{"formula": "WNbTa2C2(11-20)", "sg": "P3m1", "case": "d_slab = 9.3 Å", "xc": "HSE06", "E_vac − E_F [eV]": 3.6}
{"formula": "TaHfB4(11-20)", "sg": "P6/mmm", "case": "d_slab = 6.2 Å", "xc": "HSE06", "E_vac − E_F [eV]": 4.7}
{"formula": "L12 Ni3Pt(111)", "case": "d_slab = 8.3 Å", "xc": "LDA", "E_vac − E_F [eV]": 5.6}
{"formula": "InPt2Sc", "case": "(110) surface slab, thickness ≈ 7 Å", "xc": "optB86b-vdW", "remark": "doubtful", "E_vac − E_F [eV]": 4.4}
{"formula": "IrNb(001)", "sg": "Pmma", "case": "d_slab = 4.8 Å", "xc": "HSE06", "E_vac − E_F [eV]": 4.3}
{"formula": "ScTi2Fe3", "sg": "P4/mmm", "case": "(110) surface, 12.5 Å film", "xc": "PBEsol", "E_vac − E_F [eV]": 4.3}
{"formula": "RuTa3(110)", "sg": "Fm-3m", "case": "d_slab = 9.0 Å", "xc": "r²SCAN", "E_vac − E_F [eV]": 4.6}
{"formula": "PdPt3W2(110)", "sg": "Pmm2", "case": "d_slab = 6.8 Å", "xc": "vdW-DF2", "E_vac − E_F [eV]": 5.2}
{"formula": "Au4Nb(0001)", "sg": "R-3m", "case": "d_slab = 11.9 Å", "xc": "r²SCAN", "E_vac − E_F [eV]": 4.9}
{"formula": "CoSn2 (cobalt distannide)", "sg": "I4/mcm", "case": "(100) facet, d_slab = 12.6 Å", "xc": "GAM", "E_vac − E_F [eV]": 4.1}
{"formula": "Ga2Ta4C", "case": "(100) surface slab, slab thickness of about 7 Å, indexed in the ordered cell, Ta atoms nearest the surface replaced with Zr", "xc": "PBEsol", "E_vac − E_F [eV]": 3.9}
{"formula": "GaCuPdIr(110)", "sg": "F-43m", "case": "d_slab = 4.2 Å", "xc": "r2SCAN+SOC", "E_vac − E_F [eV]": 4.9}
{"formula": "V8Pt", "sg": "I4/mmm", "case": "(101) surface, 11.4 Å film", "xc": "r²SCAN", "E_vac − E_F [eV]": 3.8}
{"formula": "Zn5Sc4Sr(110)", "sg": "P4/mmm", "case": "d_slab = 9.6 Å", "xc": "r²SCAN", "E_vac − E_F [eV]": 3.5}
{"formula": "Al4Ni2Co(100)", "sg": "C2/m", "case": "d_slab = 13.1 Å", "xc": "r²SCAN", "remark": "doubtful: the k-mesh, or the interpolation on it, may be too coarse", "E_vac − E_F [eV]": 4.3}
{"formula": "VTi2Se6", "sg": "C2/m", "case": "nanosheet, 1L", "xc": "HSE06+D3(BJ)", "E_vac − E_F [eV]": 6.0}
{"formula": "ScGe", "sg": "I41/amd", "case": "(101) surface, 7.6 Å film", "xc": "HISS", "E_vac − E_F [eV]": 2.7}
{"formula": "SnInZr(001)", "sg": "Cmcm", "case": "d_slab = 4.2 Å", "xc": "LDA", "E_vac − E_F [eV]": 4.3}
{"formula": "VTi2Si2(100)", "sg": "P4/mbm", "case": "d_slab = 6.4 Å", "xc": "vdW-DF2", "remark": "doubtful", "E_vac − E_F [eV]": 4.4}
{"formula": "Nb2Ti3C4(001)", "sg": "C2/m", "case": "d_slab = 6.5 Å", "xc": "N12", "E_vac − E_F [eV]": 3.1}
{"formula": "TcNa2I6", "sg": "R-3", "case": "nanosheet, thickness of 3 layers", "xc": "vdW-DF3-opt1", "E_vac − E_F [eV]": 5.9}
{"formula": "rocksalt gallium telluride(110)", "case": "d_slab = 4.1 Å", "xc": "TASK", "E_vac − E_F [eV]": 4.8}
{"formula": "BaCaF2", "sg": "R-3m", "case": "(10-10) surface, 6.3 Å film", "xc": "PBEsol", "E_vac − E_F [eV]": 2.4}
{"formula": "Al3Cu2NiHf2Sc(010)", "sg": "Amm2", "case": "d_slab = 22.3 Å", "xc": "HSE06", "E_vac − E_F [eV]": 3.5}